Calculated properties

crystal; symmetry; system; method; result
CdHgSe2; R-3m; -; vdW-DF-cx; electronic density of states near the Fermi level (within about 0.4 eV) 0.418 states/eV per atom
3R-niobium diselenide; -; -; GFN1-xTB (tight binding); electronic density of states near the Fermi level (within about 0.4 eV) 1.048 states/eV per atom
IrGe; Pnma, no. 62; -; MS-B86bl; electronic density of states near the Fermi level (within about 0.4 eV) 0.505 states/eV per atom
Ni4In3Sn3; P2/m; 1 + 1 superlattice; BLYP; electronic density of states near the Fermi level (within about 0.4 eV) 0.414 states/eV per atom
Pt2TeSeS2; P3m1, no. 156; 1 + 1 superlattice; r2SCAN+rVV10; electronic density of states near the Fermi level (within about 0.4 eV) 0.228 states/eV per atom
PdCd2Cu2Au2; Pm; 2 + 2 superlattice; DFT-r2SCAN; electronic density of states near the Fermi level (within about 0.4 eV) 0.303 states/eV per atom
CoNiSi2; Pmm2; 1 + 1 superlattice; DFT-PBEsol; "electronic density of states near the Fermi level (within about 0.4 eV) 0.422 states/eV per atom; spin polarization around the Fermi energy -13.08 %; largest on-site spin moment 0.289 μ_B"
ZrTaV4; F-43m, no. 216; 1 + 1 superlattice; DFT (LDA); electronic density of states near the Fermi level (within about 0.4 eV) 1.379 states/eV per atom